Computed values

formula & case & theory & remark & result \\
\hline
ferroelectric Pca21-phase ZrO$_{2}$ with uncompensated V_O (1.56% of O sites) & monodomain (001) film under 0% biaxial epitaxial strain, Zr$_{32}$O$_{63}$ cell, long axis along 1, polarization (relative to fluorite) along 3 & PBEsol & not checked against measurements & elastic constant C$_{11}$ 365 GPa; elastic constant C$_{22}$ 367 GPa; elastic constant C$_{33}$ 345 GPa; elastic constant C$_{23}$ 121 GPa; elastic constant C$_{13}$ 112 GPa; elastic constant C$_{12}$ 147 GPa \\
Sc-doped wurtzite GaN with Sc on 45.8% of cation sites & stress-free, Ga$_{26}$Sc$_{22}$N$_{48}$ SQS supercell, one configuration, monodomain & PBEsol & not checked against measurements & elastic constant C$_{11}$ 259 GPa; elastic constant C$_{12}$ 140 GPa; elastic constant C$_{13}$ 125 GPa; elastic constant C$_{33}$ 172 GPa; elastic constant C$_{44}$ 73 GPa \\
Ba-substituted polar orthorhombic ZrO$_{2}$ with Ba on 3.12% of cation sites and 1.56% of the O sites vacant to compensate it & (001) film with ε$_{xx}$ = ε$_{yy}$ = +3% in the film plane, one quasirandom Zr$_{31}$BaO$_{63}$ supercell, monodomain, index 1 for the long axis, index 3 for the polarization direction relative to fluorite & LDA & not checked against measurements & elastic constant C$_{11}$ 220 GPa; elastic constant C$_{22}$ 317 GPa; elastic constant C$_{33}$ 307 GPa; elastic constant C$_{23}$ 96 GPa; elastic constant C$_{13}$ 69 GPa; elastic constant C$_{12}$ 54 GPa \\
polar orthorhombic (Pca21) Hf0.5Zr0.5O2 with uncompensated vacancies on 1.56% of the O sites & (001) film at 0% biaxial strain, one quasi-random Hf16Zr16O63 cell, single domain, axis 1 the long one and 3 along the polarization as counted from fluorite & PBEsol & not checked against measurements & elastic constant C$_{11}$ 377 GPa; elastic constant C$_{22}$ 379 GPa; elastic constant C$_{33}$ 359 GPa; elastic constant C$_{23}$ 125 GPa; elastic constant C$_{13}$ 115 GPa; elastic constant C$_{12}$ 151 GPa \\
Ga-doped wurtzite Al$_{0.75}$Sc$_{0.25}$N with Ga on 8.33% of cation sites & single-domain (0001) epitaxial film, -3% biaxial strain, alloy modeled by one Al$_{32}$Sc$_{12}$Ga$_{4}$N$_{48}$ SQS & r2SCAN+rVV10 & not checked against measurements & elastic constant C$_{11}$ 362 GPa; elastic constant C$_{12}$ 176 GPa; elastic constant C$_{13}$ 136 GPa; elastic constant C$_{33}$ 335 GPa; elastic constant C$_{44}$ 82 GPa \\
wz-GaN:Sr,Hf with 25% Sr and 25% Hf as percentages of all cation sites & stress-free, Ga$_{24}$Sr$_{12}$Hf$_{12}$N$_{48}$ SQS supercell, one configuration, monodomain & LDA & not checked against measurements & elastic constant C$_{11}$ 193 GPa; elastic constant C$_{12}$ 123 GPa; elastic constant C$_{13}$ 96 GPa; elastic constant C$_{33}$ 155 GPa; elastic constant C$_{44}$ 54 GPa \\
Er-doped wurtzite GaN with Er on 50% of cation sites & stress-free, Ga$_{24}$Er$_{24}$N$_{48}$ SQS supercell, one configuration, monodomain & LDA & not checked against measurements & elastic constant C$_{11}$ 187 GPa; elastic constant C$_{12}$ 124 GPa; elastic constant C$_{13}$ 123 GPa; elastic constant C$_{33}$ 167 GPa; elastic constant C$_{44}$ 66 GPa \\
polar orthorhombic (Pca21) ZrO2 with In on 6.25% of the cation sites and compensating vacancies on 1.56% of the O sites & (001) film at 0% biaxial strain, one quasi-random Zr30In2O63 cell, single domain, axis 1 the long one and 3 along the polarization as counted from fluorite & r2SCAN & not checked against measurements & elastic constant C$_{11}$ 340 GPa; elastic constant C$_{22}$ 377 GPa; elastic constant C$_{33}$ 380 GPa; elastic constant C$_{23}$ 128 GPa; elastic constant C$_{13}$ 105 GPa; elastic constant C$_{12}$ 135 GPa \\
wurtzite Al$_{0.75}$Sc$_{0.25}$N with hafnium substituted on 18.8% of cation sites and a compensating cation-vacancy concentration of 6.25% of cation sites & stress-free, Al$_{24}$Sc$_{12}$Hf$_{9}$N$_{48}$ SQS supercell, one configuration, monodomain & r2SCAN & not checked against measurements & elastic constant C$_{11}$ 275 GPa; elastic constant C$_{12}$ 166 GPa; elastic constant C$_{13}$ 131 GPa; elastic constant C$_{33}$ 164 GPa; elastic constant C$_{44}$ 119 GPa \\
wurtzite ZnO with Be on 25% of the cation sites & (0001) film at +3% biaxial strain, one quasi-random Zn36Be12O48 cell, single domain & LDA & not checked against measurements & elastic constant C$_{11}$ 230 GPa; elastic constant C$_{12}$ 113 GPa; elastic constant C$_{13}$ 112 GPa; elastic constant C$_{33}$ 214 GPa; elastic constant C$_{44}$ 57 GPa \\
6.25 cat% Al-doped polar orthorhombic HfO$_{2}$ (Pca21) with charge-compensating vacancies on 1.56% of the oxygen sites and dopants sequentially filling neighboring cation layers perpendicular to the c axis & zero stress, Hf$_{30}$Al$_{2}$O$_{63}$ supercell, single domain, axis 1 ∥ long axis, axis 3 ∥ P (fluorite reference) & r2SCAN & not checked against measurements & elastic constant C$_{11}$ 313 GPa; elastic constant C$_{22}$ 398 GPa; elastic constant C$_{33}$ 394 GPa; elastic constant C$_{23}$ 127 GPa; elastic constant C$_{13}$ 82 GPa; elastic constant C$_{12}$ 122 GPa \\
Y-doped wurtzite GaN with Y on 16.7% of cation sites & single-domain (0001) epitaxial film, -3% biaxial strain, alloy modeled by one Ga$_{40}$Y$_{8}$N$_{48}$ SQS & r2SCAN+rVV10 & not checked against measurements & elastic constant C$_{11}$ 316 GPa; elastic constant C$_{12}$ 162 GPa; elastic constant C$_{13}$ 127 GPa; elastic constant C$_{33}$ 342 GPa; elastic constant C$_{44}$ 62 GPa \\
wz-Al$_{0.75}$Sc$_{0.25}$N:Ca,Hf with 4.17% Ca and 4.17% Hf as percentages of all cation sites & stress-free, Al$_{32}$Sc$_{12}$Hf$_{2}$Ca$_{2}$N$_{48}$ SQS supercell, one configuration, monodomain & r2SCAN & not checked against measurements & elastic constant C$_{11}$ 299 GPa; elastic constant C$_{12}$ 145 GPa; elastic constant C$_{13}$ 127 GPa; elastic constant C$_{33}$ 229 GPa; elastic constant C$_{44}$ 97 GPa \\